- InGaZnO<sub>4</sub> (amorphous, low density, 4.75 g/cm³), O atom (bonded to 2 In and 1 Zn at 1.92 to 2.13 Å), defect-free, quenched sample 7: LAK on r²SCAN geometries (remark: such values missed their lab check; a learned potential made the glass) nuclear quadrupole coupling constant C_Q of ¹⁷O -4.68 MHz
- amorphous multicomponent oxide with In, Ga and Zn cations in a mole ratio of 5:1:6, O atom (bonded to 2 In, 1 Ga and 1 Zn; 2.19 Å from the defect) at interstitial H (charge +1; as a hydroxyl; nearest metals Zn at 2.3 Å, In at 2.4 Å, In at 2.5 Å, Zn at 2.6 Å and In at 3.0 Å): LAK on r²SCAN geometries (remark: such values missed their lab check; a learned potential made the glass) nuclear quadrupole coupling constant C_Q of ¹⁷O -2.50 MHz